Simulation summary

wurtzite AlN (P63mc), Ge on Al's site next to O on N's site, charge 0, Cs symmetry by PBEsol at r2SCAN's lattice → average O–Al bond length over 3 bonds to the defect O 1.808 Å